GaN$_3$Sc$_2$ (space group P3m1) by DFT-PBEsol → volumetric mass density 4.484 g/cm³, mean nearest-neighbour distance 2.079 Å, lattice constant a 3.601 Å, lattice parameter c 13.30 Å, mean distance between the scandium site and the 4 closest atoms 2.109 Å